When CaZnP<sub>2</sub>O<sub>7</sub> in P2<sub>1</sub>/c, #14 is calculated with r2SCAN meta-GGA, the conduction-band effective mass along b is 0.52 m_0, the effective mass of electrons normal to the (100) plane is 0.53 m_0 and the m<sub>e</sub>*[001] is 0.55 m_0.
We ran r2SCAN+rVV10 on C14H10N2OS in Pc and found that its conduction-band effective mass along b is 1.4 m_0, its electron effective mass at 13° from the normal to the bc plane is 2.9 m_0 and its electron mass 13° off the c-axis is 42 m_0.
When Cs<sub>2</sub>CuAs in Cmcm, #63 is calculated with r2SCAN+rVV10, the conduction-band effective mass along b is 0.31 m_0, the effective mass of electrons along the crystallographic a axis is 0.51 m_0 and the m<sub>e</sub>*[001] is 0.52 m_0.
We ran r2SCAN+rVV10 on C<sub>12</sub>H<sub>8</sub>Br<sub>2</sub>N<sub>2</sub>O<sub>2</sub> in P2<sub>1</sub>/c, #14 and found that its conduction-band effective mass along b is 4.8 m_0.